Simulation summary

Q: What does DFT-r2SCAN give for β-Au$_{7}$Ga$_{2}$?
A: The electrons per atom (filled shells, Au 5d) is 9.7, the band centre from the Fermi level (filled shells, Au 5d) is -4.70 eV, the electrons per atom (filled shells, Ga 4s) is 1.4, the band centre from the Fermi level (filled shells, Ga 4s) is -6.76 eV, the electrons per atom (filled shells, Ga 4p) is 2.5 and the band centre from the Fermi level (filled shells, Ga 4p) is -4.42 eV.